Relaxed structures from a DFT study of In on Al's site at the Al core of the 90° Shockley partial in AlAs (F-43m)

They can include metastable forms and reference structures, such as a clean host or a free molecule. Learned potentials proposed many of the starting structures, and made any amorphous part.

The defect in the dipole's cell (Al287As288In), relaxed in r2SCAN:
576
Lattice="19.6482 -19.728 0.0167 22.0094 19.728 -0.0284 0 0 16.0645" pbc="T T T"
Al 22.728 -16.023 0.011
As 15.681 -13.559 0.01
Al 18.008 -12.734 0.01
As 10.992 -10.263 0.023
As 17.981 -10.271 0.008
Al 20.304 -9.45 0.005
As 20.345 -6.988 0.006
As 27.23 -7.001 0.002
Al 22.664 -6.16 0.002
Al 29.539 -6.219 0.022
Al 8.594 -6.138 0.018
As 36.274 -3.8 -0.007
As 8.387 -3.699 0.023
As 22.801 -3.696 0
As 29.606 -3.75 0.018
Al 3.803 -2.861 0.01
Al 18.227 -2.871 0.001
As 18.59 -0.428 -0.006
Al 1.095 0.416 0.012
Al 7.886 0.433 0.035
As 35.472 2.832 0.01
As 21.199 2.875 -0.005
Al 23.526 3.714 -0.007
Al 37.799 3.708 -0.014
Al 16.686 3.752 -0.002
As 30.653 6.12 0.04
As 16.754 6.195 0.006
As 23.635 6.171 0
Al 19.05 6.999 0.001
Al 25.963 6.986 0.006
Al 32.99 6.977 0.005
As 12.154 9.42 -0.011
As 25.994 9.447 0.001
As 19.066 9.451 0.007
Al 14.456 10.213 0.028
Al 21.365 10.281 -0.003
Al 28.32 10.271 0.013
As 21.32 12.741 -0.007
As 28.286 12.731 -0.004
Al 16.718 13.479 -0.002
Al 23.627 13.567 -0.011
As 23.502 16.026 -0.024
Al 18.88 16.827 -0.023
As 3.43 -0.414 0.069
Al 30.636 3.638 0.1
As 14.429 12.66 0.074
Al 31.921 -3.022 0.231
Al 13.977 0.603 0.252
As 32.476 -0.612 0.745
Al 11.649 0.633 1.366
As 34.777 -0.619 1.751
As 28.854 -0.473 1.943
Al 24.378 0.43 1.935
As 10.972 2.955 1.924
As 16.974 -16.845 2.013
Al 19.289 -16.015 2.017
As 19.173 -13.558 2.015
As 26.061 -13.517 1.992
Al 14.481 -12.762 2.02
Al 21.486 -12.736 2.013
As 14.48 -10.282 2.015
As 21.453 -10.277 2.011
As 28.336 -10.276 1.996
Al 30.652 -9.527 2.009
Al 9.83 -9.394 2.035
Al 16.817 -9.45 2.018
Al 23.759 -9.448 2.011
As 30.643 -7.092 2.016
As 16.864 -6.981 2.022
As 23.792 -6.99 2.009
As 9.847 -6.9 2.023
Al 19.201 -6.16 2.015
Al 26.1 -6.185 2.006
Al 12.216 -6.095 1.975
As 5.001 -3.672 2.037
As 19.344 -3.698 2.021
As 26.201 -3.721 2.001
As 12.354 -3.632 1.971
Al 35.148 -3.051 2.018
Al 21.68 -2.859 2.004
Al 28.505 -2.933 2.017
Al 14.756 -2.825 2.01
As 22.03 -0.409 1.987
Al 17.553 0.408 2.034
Al 39.316 0.431 1.969
As 4.22 2.872 1.999
As 17.771 2.868 2.007
As 24.698 2.88 1.992
Al 34.197 3.589 2.021
Al 20.072 3.704 2.008
Al 27.063 3.685 2.003
Al 6.48 3.765 1.966
Al 13.241 3.8 1.97
As 34.15 6.085 2.004
As 13.299 6.235 2.004
As 20.179 6.163 2.01
As 27.143 6.153 2.01
Al 8.712 7.012 1.956
Al 15.606 6.986 2.014
Al 22.486 6.999 2.009
As 15.612 9.43 2.032
As 22.52 9.461 2.008
As 29.516 9.451 2.022
Al 17.907 10.25 2.016
Al 24.836 10.289 2.009
As 17.866 12.704 2.017
As 24.805 12.753 2.002
Al 20.154 13.545 2.002
Al 27.126 13.593 2.007
As 20.032 16.004 1.987
Al 22.318 16.848 1.984
As 21.983 19.303 1.984
Al 32.933 -6.312 2.124
Al 7.32 -2.789 2.077
As 15.279 -0.422 2.067
Al 4.631 0.425 2.057
Al 29.488 6.966 2.051
As 7.007 -0.338 2.179
As 31.766 2.785 2.155
As 32.89 -3.875 2.267
Al 31.082 0.414 2.479
As 11.792 -0.387 3.671
As 38.11 -0.426 3.918
Al 27.706 0.418 3.899
Al 35.735 0.417 3.887
As 20.438 -16.852 4.023
Al 22.74 -16.023 4.027
As 15.678 -13.568 4.023
As 22.628 -13.567 4.021
Al 18.007 -12.741 4.022
Al 24.926 -12.74 4.016
As 10.993 -10.274 4.036
As 17.983 -10.28 4.021
As 24.884 -10.288 4.016
Al 20.305 -9.456 4.019
Al 27.188 -9.496 4.008
Al 13.325 -9.416 4.024
As 27.186 -7.055 4.014
As 20.349 -6.995 4.018
As 13.355 -6.934 4.013
Al 29.501 -6.342 4.023
Al 22.664 -6.162 4.015
Al 15.711 -6.13 4.032
Al 8.687 -6.002 4.034
As 29.494 -3.921 4.008
As 36.28 -3.776 4.049
As 22.795 -3.702 4.011
As 8.716 -3.486 4.036
Al 3.775 -2.873 4.033
Al 18.211 -2.854 4.032
Al 25.111 -2.877 4.005
Al 11.214 -2.759 3.957
As 3.432 -0.421 4.019
As 25.407 -0.42 3.977
Al 1.116 0.422 3.999
Al 14.091 0.388 4.038
Al 20.927 0.422 4.028
As 28.216 2.842 4.033
As 14.325 2.862 3.963
As 21.214 2.876 4.012
As 35.45 2.859 4.009
As 7.563 3.018 3.994
Al 16.623 3.684 4.006
Al 23.541 3.713 4.004
Al 37.794 3.7 3.986
Al 9.864 3.791 3.952
As 16.722 6.144 4.02
As 9.855 6.235 3.96
As 23.651 6.177 4.011
Al 12.155 7.013 4.007
Al 19.024 6.969 4.016
Al 25.979 7.004 4.015
Al 32.991 6.964 4.019
As 19.052 9.426 4.019
As 12.149 9.451 4.017
As 26.024 9.476 4.013
Al 14.463 10.203 4.047
Al 21.353 10.267 4.016
Al 28.355 10.325 4.022
As 21.311 12.726 4.01
As 28.361 12.811 4.008
Al 16.719 13.494 4.033
Al 23.617 13.556 4.007
As 23.483 16.014 3.997
Al 18.876 16.848 3.986
As 15.838 -3.664 4.057
As 18.589 -0.411 4.082
As 30.649 6.112 4.083
As 14.446 12.639 4.091
Al 30.622 3.631 4.151
Al 31.703 -3.047 4.269
Al 8.039 0.617 4.268
As 31.191 -0.626 4.803
Al 10.363 0.603 5.378
As 28.88 -0.619 5.78
As 34.804 -0.483 5.927
Al 39.296 0.419 5.936
As 10.978 2.936 5.935
As 16.955 -16.855 6.024
Al 19.277 -16.027 6.03
As 19.165 -13.567 6.032
As 26.061 -13.523 6.036
Al 14.517 -12.728 6.034
Al 21.479 -12.745 6.03
As 14.499 -10.262 6.026
As 21.445 -10.286 6.029
As 28.337 -10.275 6.018
Al 23.751 -9.458 6.021
Al 30.647 -9.507 6.043
Al 9.832 -9.398 6.043
Al 16.833 -9.444 6.029
As 16.88 -6.983 6.026
As 23.777 -7.003 6.024
As 9.844 -6.906 6.039
Al 19.213 -6.163 6.027
Al 26.086 -6.214 6.024
Al 12.195 -6.062 6.027
As 26.163 -3.761 6.021
As 5.006 -3.699 6.024
As 19.36 -3.705 6.027
As 12.26 -3.574 6.04
Al 28.47 -3.04 6.005
Al 21.692 -2.864 6.024
Al 35.123 -2.948 6.038
Al 7.322 -2.806 6.029
As 22.047 -0.416 6.028
Al 24.362 0.443 6.004
As 4.215 2.876 6.023
As 17.747 2.864 6.019
As 24.683 2.891 6.02
Al 13.266 3.723 5.98
Al 20.062 3.693 6.016
Al 27.034 3.709 6.019
Al 6.488 3.755 6.028
As 13.289 6.176 6.001
As 20.173 6.156 6.023
As 27.135 6.172 6.029
As 34.197 6.163 6.026
Al 8.714 7.007 5.979
Al 15.592 6.966 6.03
Al 22.484 6.99 6.019
As 22.518 9.452 6.021
As 29.512 9.468 6.037
Al 17.906 10.233 6.028
Al 24.836 10.279 6.02
As 17.874 12.684 6.029
As 24.8 12.74 6.013
Al 20.155 13.55 6.016
Al 27.12 13.574 6.011
As 20.03 16.013 5.999
Al 22.318 16.855 6.002
As 21.996 19.314 5.974
As 30.64 -7.067 6.053
Al 32.941 -6.304 6.111
Al 14.676 -2.795 6.068
As 6.745 -0.408 6.1
Al 4.471 0.414 6.061
Al 17.383 0.417 6.072
Al 34.274 3.699 6.052
Al 29.476 6.99 6.066
As 15.607 9.414 6.052
As 32.907 -3.863 6.198
As 14.997 -0.348 6.186
As 31.943 2.835 6.175
Al 32.593 0.456 6.49
As 10.22 -0.404 7.679
Al 10.84 -2.783 7.939
Al 27.946 0.423 7.916
Al 35.958 0.397 7.887
Al 9.881 3.765 7.949
As 20.43 -16.855 8.04
Al 22.73 -16.024 8.042
As 15.683 -13.564 8.043
As 22.631 -13.562 8.038
Al 18.009 -12.737 8.042
Al 24.92 -12.699 8.029
As 17.984 -10.274 8.04
As 24.896 -10.249 8.031
Al 20.306 -9.452 8.038
Al 27.207 -9.455 8.024
Al 13.329 -9.429 8.033
As 13.374 -6.956 8.011
As 20.349 -6.99 8.038
As 27.229 -7 8.034
Al 22.667 -6.16 8.035
Al 15.726 -6.15 8.033
As 36.272 -3.801 8.025
As 15.865 -3.694 8.029
As 22.807 -3.696 8.032
Al 3.813 -2.862 8.042
Al 18.224 -2.87 8.033
Al 25.125 -2.863 8.024
As 18.589 -0.427 8.026
As 25.567 -0.415 7.953
As 38.259 -0.437 7.974
Al 1.095 0.416 8.044
Al 20.906 0.424 8.014
As 35.471 2.831 8.042
As 7.625 2.88 8.009
As 21.2 2.876 8.027
As 28.246 2.863 8.005
As 14.404 3.012 8.015
Al 23.527 3.716 8.026
Al 37.799 3.704 8.018
Al 16.688 3.754 8.031
As 9.852 6.21 7.981
As 16.754 6.196 8.039
As 23.638 6.174 8.032
Al 12.159 6.978 8.01
Al 19.05 7 8.033
Al 25.966 6.992 8.038
Al 32.991 6.977 8.037
As 12.153 9.418 8.021
As 19.067 9.452 8.039
As 26.001 9.455 8.034
Al 21.366 10.282 8.029
Al 28.328 10.284 8.045
As 21.322 12.742 8.025
As 28.3 12.749 8.028
Al 16.717 13.478 8.03
Al 23.63 13.568 8.021
As 23.509 16.027 8.009
Al 18.877 16.826 8.01
As 10.992 -10.262 8.056
Al 29.539 -6.219 8.054
Al 8.613 -6.12 8.051
As 8.518 -3.665 8.052
As 29.606 -3.75 8.051
As 3.43 -0.417 8.101
Al 7.927 0.404 8.066
Al 30.636 3.639 8.133
As 30.653 6.121 8.072
Al 14.455 10.211 8.061
As 14.428 12.659 8.107
Al 31.921 -3.022 8.263
Al 13.978 0.613 8.283
As 32.475 -0.613 8.777
Al 11.651 0.605 9.391
As 34.776 -0.619 9.783
As 12.269 -3.576 9.878
As 16.974 -16.846 10.045
Al 19.289 -16.016 10.049
As 19.174 -13.559 10.048
As 26.061 -13.521 10.019
Al 21.486 -12.737 10.045
As 14.483 -10.288 10.042
As 21.454 -10.278 10.043
As 28.335 -10.273 10.027
Al 16.819 -9.452 10.048
Al 30.651 -9.528 10.041
Al 23.759 -9.448 10.042
As 30.642 -7.092 10.048
As 23.793 -6.99 10.041
Al 19.204 -6.162 10.046
Al 26.101 -6.185 10.039
Al 12.199 -6.061 9.985
As 19.351 -3.7 10.046
As 26.202 -3.721 10.034
Al 21.685 -2.859 10.034
Al 28.507 -2.933 10.05
Al 14.715 -2.817 10.016
As 28.854 -0.473 9.975
As 22.031 -0.408 10.018
Al 24.379 0.431 9.966
Al 39.315 0.431 10
As 4.222 2.871 10.029
As 10.966 2.933 9.95
As 17.771 2.868 10.039
As 24.699 2.881 10.024
Al 20.072 3.704 10.04
Al 27.063 3.686 10.035
Al 6.484 3.759 9.99
Al 13.233 3.791 10.002
As 34.15 6.085 10.036
As 13.295 6.228 10.037
As 20.18 6.164 10.042
As 27.144 6.154 10.042
Al 8.71 7.015 9.984
Al 15.603 6.983 10.047
Al 22.487 7 10.041
As 22.522 9.462 10.04
Al 17.906 10.249 10.048
Al 24.839 10.292 10.041
As 17.865 12.703 10.049
As 24.81 12.756 10.033
Al 20.154 13.545 10.034
Al 27.132 13.597 10.038
As 20.031 16.004 10.018
Al 22.317 16.848 10.012
As 21.981 19.302 10.014
Al 14.482 -12.766 10.05
Al 9.831 -9.394 10.068
As 16.867 -6.983 10.05
As 9.845 -6.902 10.057
As 5.029 -3.667 10.059
Al 35.147 -3.052 10.051
Al 7.358 -2.788 10.094
As 15.276 -0.422 10.096
Al 4.637 0.424 10.083
Al 17.551 0.407 10.065
Al 34.197 3.589 10.053
Al 29.488 6.968 10.083
As 15.611 9.428 10.064
As 29.517 9.453 10.055
Al 32.932 -6.313 10.156
As 7.016 -0.34 10.205
As 31.766 2.784 10.187
As 32.889 -3.875 10.299
Al 31.082 0.414 10.511
As 11.795 -0.384 11.709
Al 11.213 -2.76 11.938
Al 27.706 0.418 11.931
Al 35.735 0.417 11.92
Al 24.926 -12.739 12.043
As 24.884 -10.288 12.047
Al 27.188 -9.495 12.04
Al 13.325 -9.414 12.04
As 27.186 -7.054 12.047
As 20.349 -6.995 12.05
As 13.354 -6.932 12.012
Al 22.664 -6.162 12.047
As 29.494 -3.921 12.041
As 22.795 -3.702 12.042
Al 3.776 -2.872 12.05
Al 18.211 -2.854 12.048
Al 25.111 -2.877 12.038
As 3.432 -0.42 12.043
As 25.407 -0.42 12.009
As 38.11 -0.426 11.95
Al 1.115 0.422 12.027
As 14.325 2.862 11.996
As 21.214 2.876 12.044
As 35.45 2.859 12.041
As 7.556 3.026 12.026
Al 16.623 3.684 12.038
Al 23.541 3.713 12.036
Al 37.795 3.699 12.019
Al 9.858 3.798 11.971
As 9.853 6.241 11.986
As 23.651 6.177 12.043
Al 12.154 7.014 12.039
Al 19.024 6.969 12.048
Al 25.979 7.005 12.047
As 12.149 9.451 12.049
As 26.024 9.477 12.045
Al 21.353 10.267 12.047
As 21.312 12.727 12.041
As 28.362 12.812 12.041
Al 23.617 13.557 12.037
As 23.484 16.014 12.022
Al 18.876 16.848 12.017
As 20.438 -16.852 12.054
Al 22.74 -16.023 12.056
As 15.679 -13.568 12.055
As 22.628 -13.567 12.052
Al 18.007 -12.741 12.054
As 10.994 -10.273 12.068
As 17.983 -10.28 12.052
Al 20.306 -9.456 12.051
Al 29.501 -6.342 12.056
Al 15.711 -6.129 12.055
Al 8.687 -6.001 12.069
As 36.28 -3.776 12.081
As 15.838 -3.663 12.052
As 8.717 -3.485 12.077
As 18.589 -0.411 12.111
Al 14.095 0.389 12.07
Al 20.927 0.423 12.058
As 28.216 2.842 12.065
As 16.722 6.144 12.052
As 30.649 6.112 12.114
Al 32.992 6.965 12.052
As 19.052 9.427 12.051
Al 14.463 10.203 12.079
Al 28.355 10.325 12.055
As 14.446 12.64 12.123
Al 16.719 13.494 12.065
Al 30.623 3.631 12.183
Al 31.703 -3.046 12.302
Al 8.034 0.625 12.291
As 31.191 -0.626 12.836
Al 10.358 0.638 13.389
As 28.879 -0.619 13.812
As 28.337 -10.274 14.049
Al 12.211 -6.089 14.038
As 4.98 -3.702 14.048
As 12.34 -3.623 13.954
Al 28.469 -3.04 14.038
Al 7.286 -2.804 14.048
As 34.805 -0.483 13.96
Al 24.361 0.442 14.036
Al 39.297 0.42 13.968
As 10.975 2.964 13.956
Al 13.268 3.728 14.011
Al 20.062 3.693 14.048
As 13.291 6.18 14.033
Al 8.713 7.008 14.011
As 24.796 12.737 14.044
Al 20.156 13.55 14.048
Al 27.115 13.571 14.042
As 20.032 16.014 14.029
Al 22.32 16.856 14.03
As 21.998 19.315 14.004
As 16.955 -16.854 14.057
Al 19.277 -16.026 14.062
As 19.165 -13.566 14.064
As 26.058 -13.516 14.067
Al 14.516 -12.724 14.064
Al 21.479 -12.745 14.062
As 14.496 -10.256 14.051
As 21.445 -10.285 14.061
Al 23.751 -9.458 14.053
Al 30.647 -9.506 14.075
Al 9.832 -9.397 14.076
Al 16.831 -9.442 14.059
As 30.641 -7.067 14.085
As 16.876 -6.98 14.053
As 23.777 -7.003 14.057
As 9.846 -6.903 14.073
Al 32.942 -6.304 14.143
Al 19.211 -6.161 14.057
Al 26.086 -6.215 14.057
As 26.161 -3.762 14.055
As 19.353 -3.703 14.052
Al 21.687 -2.865 14.053
Al 35.124 -2.948 14.07
Al 14.713 -2.8 14.076
As 6.736 -0.401 14.123
As 22.046 -0.417 14.059
Al 4.464 0.416 14.088
Al 17.386 0.416 14.104
As 4.209 2.877 14.055
As 17.747 2.864 14.051
As 24.683 2.89 14.052
Al 27.034 3.708 14.051
Al 34.274 3.699 14.084
Al 6.478 3.766 14.058
As 20.172 6.155 14.054
As 27.134 6.171 14.061
As 34.197 6.163 14.058
Al 15.594 6.969 14.062
Al 22.483 6.988 14.05
Al 29.476 6.989 14.098
As 15.609 9.416 14.085
As 22.516 9.45 14.053
As 29.512 9.466 14.069
Al 17.907 10.234 14.06
Al 24.833 10.276 14.052
As 17.875 12.685 14.061
As 32.908 -3.862 14.23
As 15.002 -0.352 14.216
As 31.943 2.835 14.207
Al 32.594 0.456 14.522
As 10.187 -0.27 15.707
Al 27.945 0.423 15.948
Al 35.96 0.398 15.92
As 13.377 -6.96 16.042
In 10.86 -2.789 15.985
As 25.565 -0.416 15.985
As 38.261 -0.436 16.007
Al 20.905 0.423 16.046
As 7.612 2.902 16.042
As 28.246 2.863 16.038
As 14.402 3.007 16.046
Al 9.878 3.769 15.981
As 9.851 6.213 16.013
Al 12.159 6.98 16.042
As 20.428 -16.855 16.073
As 22.63 -13.561 16.071
Al 24.919 -12.697 16.063
As 24.896 -10.248 16.064
Al 27.208 -9.457 16.057
Al 13.331 -9.431 16.065
Al 15.727 -6.15 16.065
As 15.87 -3.694 16.061
Al 25.121 -2.863 16.056
